[r2SCAN] HfZrO4 in I41md, neutral O vacancy (site 3 of 5), 48-atom cell (remark: doubtful: the result may have an error that comes from the set-up or the analysis): mean outward relaxation of the nearest neighbours around the defect = -0.065 Å
[r2SCAN] SrAg2GaGe in #107, point defect V_Ag[0], 25-atom simulation cell: mean outward relaxation of the nearest neighbours around the defect = -0.046 Å, largest host-atom relaxation distance = 0.159 Å
[r2SCAN] Hf4TaC3N2 in #8, point defect V_Hf[0] (site 2 of 4), 30-atom simulation cell: mean outward relaxation of the nearest neighbours around the defect = 0.102 Å, largest host-atom relaxation distance = 0.137 Å
[r2SCAN] ordered Ga0.5Al0.5As0.25Sb0.75 in #6, point defect V_Ga[0] (site 2 of 4), 32-atom simulation cell: mean outward relaxation of the nearest neighbours around the defect = -0.220 Å, largest host-atom relaxation distance = 0.338 Å